Q: What does r2SCAN give for Ge in +2% strained Si(001) in the presence of Br (Δμ = −0.31 eV)?
A: The surface energy is 0.616 J/m², the distance to a phase boundary is 0.77 eV and the segregation energy is -0.0454 eV.